Cu2SiS3 (space group Cmc21)
functional: r²SCAN
formation energy: -0.57 eV/atom

orthorhombic VMoC (space group Pca2<sub>1</sub>), S substituting for C (S<sub>C</sub>), 1 in 8
functional: r²SCAN
density of states within about 0.4 eV of the Fermi level: 0.595 states/eV per atom

tetragonal HfAlC<sub>2</sub> (space group P4/mmm), neutral Al antisite on the Hf site (AlHf), 32-atom cell
functional: HISS
density of states within about 0.4 eV of the Fermi level: 0.423 states/eV per atom

orthorhombic Zr<sub>3</sub>Pt<sub>4</sub>Si<sub>4</sub> (space group Immm), neutral Si antisite on the Zr site (SiZr) (13-fold site), 33-atom cell, from the pure elements
functional: r²SCAN
formation energy: 4.14 eV